Simulation summary

When KTbS₂(0001)/Ge(100), fit 2 is calculated with r2SCAN+rVV10, the ideal work of separation (W_sep) is 0.395 J/m2, the smallest cross-interface atomic separation is 3.41 angstrom and the interface dipole is -3.09 eV.
We ran r2SCAN+rVV10 on MgWO₄(010) with a Bi(0001) overlayer (remark: this method failed a lab check: a work of adhesion's change between two substrates) and found that its separation work is 0.280 J/m2, its work of adhesion (limited to the metal's work of cohesion) is 0.278 J/m2 and its angle of contact is 96.1 °.
We ran r2SCAN+rVV10 on Ir₃Si(001)/NiGe(001) and found that its ideal work of separation (W_sep) is 3.99 J/m2, its smallest cross-interface atomic separation is 2.34 angstrom and its work function of Ir₃Si minus that of NiGe is 0.741 eV.
When NaScO₂(101̄4)/Rb₂O(110) is calculated with r2SCAN+rVV10, the ideal work of separation (W_sep) is 0.721 J/m2, the smallest cross-interface atomic separation is 2.12 angstrom and the interface dipole is 2.56 eV.